PBEsol run on trigonal AsGaIn2Sb2 (11-20) (P3m1), film thickness 9.0 Å (remark: doubtful: it includes the strain energy of another functional's geometry) finished: surface energy σ = 0.46 J/m²
MACE-MPA-0 (machine-learned potential) run on trigonal strontium cerium oxide (SrCeO3) (P3m1), (11-20) surface, film thickness 9.6 Å finished: surface energy σ = 0.80 J/m²
PET-OMat-S (machine-learned potential) run on orthorhombic Ge2ScV (100) (Pmn21), film thickness 3.7 Å finished: surface energy σ = 1.20 J/m²
r2SCAN+D3(BJ)-ATM run on cubic iridium(IV) oxide (IrO2) (Pa-3), (110) surface, film thickness 3.4 Å finished: surface energy σ = 2.18 J/m²
r2SCAN run on monoclinic Al2InO6Sc (001) (P21/c), film thickness 7.7 Å finished: surface energy σ = 1.50 J/m²
SevenNet-0 (machine-learned potential) run on monoclinic ordered Sc0.6Al0.4N (100) (C2/m), film thickness 17.6 Å finished: surface energy σ = 2.34 J/m²
LDA run on rhombohedral AsHg2I (11-20) (R3m), film thickness 4.5 Å finished: surface energy σ = 0.16 J/m²
PET-MAD-S 1.6 (machine-learned potential) run on orthorhombic C5Ta3V2 (001) (Immm), film thickness 23.0 Å finished: surface energy σ = 3.66 J/m²
PBEsol run on orthorhombic Mo3N2Ti (010) (Imm2), film thickness 6.3 Å finished: surface energy σ = 2.20 J/m²
PBEsol run on rhombohedral Al3Cu2 (10-11) (R-3m), film thickness 9.8 Å (remark: doubtful: it includes the strain energy of another functional's geometry) finished: surface energy σ = 1.36 J/m²
EAM (force field) run on delta-Al3Ni2 (0001), film thickness 9.8 Å finished: surface energy σ = 1.36 J/m²
PBE+D2 run on ferroelectric sodium nitrite (100), film thickness 5.3 Å (remark: doubtful: it includes the strain energy of another functional's geometry) finished: surface energy σ = 0.32 J/m²
r2SCAN run on monoclinic Cd4PbS5 (010) (C2/m), film thickness 7.8 Å finished: surface energy σ = 0.56 J/m²
LDA (VWN) run on B1 scandium(III) nitride (110), film thickness 15.8 Å (remark: doubtful: it includes the strain energy of another functional's geometry) finished: surface energy σ = 3.09 J/m²
PBEsol run on moganite (SiO2) (C2/c), (001) surface, 3.4 Å film finished: surface energy σ = 0.86 J/m²; vs expt.: SiO2 (amorphous): mean surface energy 0.259 J/m² (296 K, heat of solution)
LDA run on tetragonal Ni2Pt (100) (I4/mmm), film thickness 6.6 Å (remark: doubtful: the cell's symmetry or starting geometry may have kept it from a lower structure) finished: surface energy σ = 2.66 J/m²
PET-OMat-S (machine-learned potential) run on tetragonal CdMn2Si (110) (P4/mmm), film thickness 3.9 Å finished: surface energy σ = 1.10 J/m²
PBEsol run on Ni2B (I4/mcm), (101) surface, 6.4 Å film finished: surface energy σ = 2.68 J/m²
r2SCAN+rVV10 run on monoclinic NbNiO4 (001) (P2/c), film thickness 9.9 Å (remark: doubtful: it includes the strain energy of another functional's geometry) finished: surface energy σ = 1.44 J/m²
PBEsol run on rhombohedral HgK4P2 (11-20) (R-3m), film thickness 11.2 Å finished: surface energy σ = 0.30 J/m²
PET-MAD-S 1.6 (machine-learned potential) run on trigonal PbSe3Sn2 (11-20) (P-3m1), film thickness 6.4 Å finished: surface energy σ = 0.54 J/m²
PET-MAD-S 1.6 (machine-learned potential) run on TiAl2 (Cmmm), (100) surface, 7.8 Å film finished: surface energy σ = 1.89 J/m²
PET-MAD-S 1.6 (machine-learned potential) run on gray antimony (Sb), (11-20) surface, film thickness 4.4 Å finished: surface energy σ = 0.30 J/m²
PBEsol run on tetragonal Ba3Ge2 (100) (P43212), film thickness 9.4 Å finished: surface energy σ = 0.60 J/m²